Calculated properties

1. LaCrO4Cl [P21/c]: r2SCAN+U computed Kane energy EP of the lowest direct interband transition 0.03 eV, computed optical absorption edge minus bandgap 0.13 eV, birefringence at a wavelength of 589 nm 0.127, 589 nm refractive index 2.38
2. GaAl2N3 [Cm]: DFT-r2SCAN computed Kane energy EP of the lowest direct interband transition 8.30 eV